DFT results

Formula	Space group	Theory	Remark	Magnetization M [μB/atom]
Li2SnO2	C2/c	r2SCAN+rVV10	-	0.00
tetragonal Cs₄PdGa₅	#107	DFT-r2SCAN	-	0.00
orthorhombic LiMgF₃	#63	DFT-r2SCAN	-	0.00
Rb3NbS4	Pnma	r2SCAN+rVV10	-	0.00
tetragonal ordered ZnTe₀.₅S₀.₅	#122	DFT-r2SCAN	-	0.00
trigonal CHPO	#156	optB86b-vdW	-	0.00
K2HgP2O7	C2/c	DFT-r2SCAN	-	0.00
rhombohedral KC₄N₃	#155	HSE06+D3	-	0.00
monoclinic ordered Sr₀.₅Ca₃.₅Pd	#12	DFT-r2SCAN	-	0.00
hexagonal ZnBN	#187	r2SCAN+rVV10	-	0.00
orthorhombic CaAlO(BO₃)	#37	DFT-r2SCAN	-	0.00
trigonal Li₅Cu₂Si₂	#164	r2SCAN+rVV10	-	0.00
tetragonal KTbTl₄Pb₂	#123	DFT-r2SCAN	4f moments left out	0.00
SnP2O7	R-3	r2SCAN+rVV10	-	0.00
scheelite-type CaZnF₄	-	DFT-r2SCAN	-	0.00
cubic Y₂RhIn	#225	DFT-r2SCAN	-	0.00